Calculated properties

[HSE] monoclinic HfO2 in P21/c, Zr on Hf's site next to interstitial O, charge -1, spin 1/2, about C1 symmetry, nucleus: O with 2 O at 2.03 to 2.31 Å, 2 Hf at 2.10 to 2.18 Å and 1 Zr at 2.35 Å, part of the defect and with the most spin (remark: this charge is never the stable one): isotropic ¹⁷O hyperfine coupling a = -56.7 MHz, axial ¹⁷O hyperfine coupling b (A∥ = a + 2b) = -96.7 MHz, quadrupole coupling eQVzz/h of ¹⁷O = -8.73 MHz, field-gradient asymmetry η = 0.25, net spin on the atom (in its Voronoi cell) = 0.595 electrons, net s spin on the atom (in its PAW sphere) = 0.011 electrons